DFT results

gas-phase ligand exchange Rh(cod)Cp + Al(CH3)3 → Rh(CH3)(cod) + Al(CH3)2Cp, cod: 1,5-cyclooctadiene; PW6B95-D3(BJ)//ωB97X-D3(BJ) (remark: not checked against measurements); reaction enthalpy at 298 K 142.5 kJ/mol
gas-phase reaction LaMe3 + NH3 → LaMe2(NH2) + CH4; ωB97M(2)//PBE0-D3(BJ) (remark: not checked against measurements); reaction enthalpy at 298 K -122.5 kJ/mol
the gas-phase insertion HfI4 + SiH2 → Hf(SiH2I)I3; PBE0-D3(BJ)//ωB97X-D3(BJ) (remark: the same calculation in ωB97M-V missed its lab check on transition metals' reaction enthalpies; the bond is only partly broken in the product); reaction enthalpy at 298 K -166.9 kJ/mol
gas-phase reaction Co(EtCp)2 → Co(cyclo[C(CH2)CHCHCHCH])(EtCp) + CH3; RPBE//PBE0-D3(BJ) (remark: not checked against measurements; a ground state's spin is unsure); reaction enthalpy at 298 K 187.9 kJ/mol
the gas-phase reaction SiCl3(CH2CH2CH3) + cyclo[CH2SiH2CH2SiH2] → SiCl2(CH2CH2CH3)(CH2SiH2CH2SiH2Cl), second reactant: a molecular model of a carbosilane ring of two Si; surface modeled: a low-k organosilicate; PW6B95-D3(BJ)//ωB97X-D3(BJ) (remark: not checked against measurements); reaction enthalpy at 298 K -100.1 kJ/mol
gas-phase reaction CH3F → CH2F + H; PBE0-D3(BJ) (remark: not checked against measurements); reaction enthalpy at 298 K 405.8 kJ/mol; reaction entropy at 298 K and 1 bar 122 J/(mol K)
homogeneous gas-phase protolytic reaction between Ir(CH2CHCH2)(CO)3 and HCOOH producing Ir(HCOO)(CO)3 and CH3CHCH2; PW6B95-D3(BJ)//ωB97X-D3(BJ) (remark: the same calculation in ωB97M-V missed its lab check on transition metals' reaction enthalpies); reaction enthalpy at 298 K -22.2 kJ/mol
gas-phase oxidative addition Ru(PhEt) + CH3CH2I → Ru(C2H5)(PhEt)I, PhEt: ethylbenzene; ωB97M-V//ωB97X-D3(BJ) (ωB97X-V for some structures) (remark: this method missed its lab check on transition metals' reaction enthalpies); reaction enthalpy at 298 K -299.5 kJ/mol; Gibbs energy of reaction at 100 °C and 1 bar -221.3 kJ/mol; Gibbs energy of reaction at 200 °C and 1 bar -199.9 kJ/mol; Gibbs energy of reaction at 300 °C and 1 bar -178.6 kJ/mol; Gibbs energy of reaction at 400 °C and 1 bar -157.5 kJ/mol
the gas-phase reaction ZnH(NMe2) → Zn + HNMe2; CCSD(T)//PBE0-D3(BJ) (remark: not checked against measurements); reaction enthalpy at 298 K 7.6 kJ/mol
vapor-phase conversion of ScBr3 and SiH3 into ScBr2 and SiH3Br by an abstraction mechanism; ωB97M-V//ωB97X-D3(BJ) (remark: this method missed its lab check on transition metals' reaction enthalpies); reaction enthalpy at 298 K 18.2 kJ/mol; Gibbs energy of reaction at 100 °C and 1 bar 19.4 kJ/mol; Gibbs energy of reaction at 200 °C and 1 bar 19.6 kJ/mol; Gibbs energy of reaction at 300 °C and 1 bar 19.7 kJ/mol; Gibbs energy of reaction at 400 °C and 1 bar 19.8 kJ/mol
gas-phase reaction Pt(CH3)2(CO)2 → Pt(CH3)(CO)2 + CH3; rev-vdW-DF2//PBE0-D3(BJ) (remark: not checked against measurements); reaction enthalpy at 298 K 254.9 kJ/mol
gas-phase reaction AlMe2(NHMe) → AlHMe2 + HN=CH2; ωB97M(2)//PBE0-D3(BJ) (remark: not checked against measurements); reaction enthalpy at 298 K 202.6 kJ/mol